At the PBEsol ΔSCF on r2SCAN geometries level, a calcium-for-hafnium substitution neighboring a vacancy on the oxygen sublattice in monoclinic HfO₂ (No. 14) (charge 0, on the O site with 3 Hf at 2.04 to 2.14 Å, atom: Hf with 6 O at 2.02 to 2.15 Å, 2.3 Å from the defect) (remark: such values missed their lab check, which had only other elements; the frozen core may make Hf's shifts 10 to 20% too large) shows a Hf 4f core-level shift relative to the perfect crystal of 0.26 eV.

According to PBEsol ΔSCF on r2SCAN geometries, a Hf atom (bonded to 6 O at 1.99 to 2.27 Å; 3.4 Å from the defect's centre; 3.5 Å into the monoclinic HfO2(010) from the electrode's outer plane) at La on Hf's site (2.8 Å into the monoclinic HfO2(010) from the electrode's outer plane) in a stack of TiN(001)/m-HfO₂(010)/TiN(001) stack with 3.7 extra O atoms per nm² (remark: atoms' shifts narrowly missed their lab check; one small model of the interface; the frozen core made Hf's shifts 21% too large in test molecules) has a Hf 4f binding energy shift with respect to the same atom without the defect of -0.33 eV, an initial-state Hf 4f binding energy shift relative to the same atom in the defect-free structure of -0.37 eV and a screening part of the defect-induced Hf 4f core-level shift (same atom, with vs. without the defect) of 0.04 eV.

According to PBEsol ΔSCF on HSE06 geometries, a Hf atom (bonded to 6 O at 1.96 to 2.62 Å; 4.6 Å from the defect's centre; 1.7 Å into the amorphous Hf0.5Zr0.5O2 from the interface) at interstitial H (charge +1; 1.7 Å into the amorphous SiO2 from the interface) in a stack of amorphous Hf₀.₅Zr₀.₅O₂/amorphous SiO₂ heterostructure (remark: atoms' shifts narrowly missed their lab check; one small model of the interface; the frozen core made Hf's shifts 21% too large in test molecules) has a Hf 4f binding energy shift with respect to the same atom without the defect of 0.28 eV, an initial-state Hf 4f binding energy shift relative to the same atom in the defect-free structure of 0.30 eV and a screening part of the defect-induced Hf 4f core-level shift (same atom, with vs. without the defect) of -0.02 eV.

According to HSE06 ΔSCF, a Hf atom (bonded to 1 H at 2.06 Å and 7 O at 2.08 to 2.48 Å; bonded to the added H; 4.0 Å into the monoclinic HfO2 from the interface) at interstitial H (charge -1; 4.2 Å into the monoclinic HfO2 from the interface) in a stack of monoclinic-phase (001) HfO₂ on top of a-SiO₂ (remark: atoms' shifts narrowly missed their lab check; one small model of the interface; the frozen core made Hf's shifts 21% too large in test molecules) has a Hf 4f binding energy shift with respect to the same atom without the defect of -0.17 eV.